{"compound": "TiTa₂Ba₃O₉", "space_group": "P-3m1, no. 164", "system": "neutral point defect Ti(Ta), 45-atom cell", "method": "HSE06", "density of states within about 0.4 eV of the Fermi energy [states/eV per atom]": 0.214}